Calculated properties

Calculations on the splitting of surface-bound HCOOH into surface-bound HCOO and H on the rhodium (211) surface already carrying 1.7 ethylcyclopentadienyl ligands per square nanometer (cell cross-section 1.78 nm^2) with harmonic transition-state theory on rev-vdW-DF2 (remark: this method missed its lab check on clean surfaces' barriers) yield a log10(k_f/s⁻¹) at 200 °C of 12.0, a log10(k_f/s⁻¹) at 300 °C of 12.2, a log10(k_f/s⁻¹) at 400 °C of 12.3 and a 300 °C reverse rate constant per site at unit coverages, log10(k/s⁻¹) of 3.9.
Calculations on the step NH3* + O* → NH2* + OH* on Ru(10-15) with a preadsorbed O coverage of 8.9 nm⁻² (cell cross-section 1.35 nm^2) with harmonic transition-state theory on optB88-vdW//rev-vdW-DF2 (remark: the same calculation in rev-vdW-DF2 missed its lab check on clean surfaces' barriers; the layer rearranges into a higher form than its reference, and a lower one may exist; the search may have missed a lower arrangement of the layer) yield a log10 of the forward rate constant in s⁻¹ at 200 °C, per site at unit coverages of 0.6, a log10 of the forward rate constant in s⁻¹ at 300 °C, per site at unit coverages of 2.8 and a log10 of the forward rate constant in s⁻¹ at 400 °C, per site at unit coverages of 4.3.